crystal; space group; method; ΔHf [eV atom⁻¹]
CuNi6Al; P4/mmm; SevenNet-0 (machine-learned potential); -0.21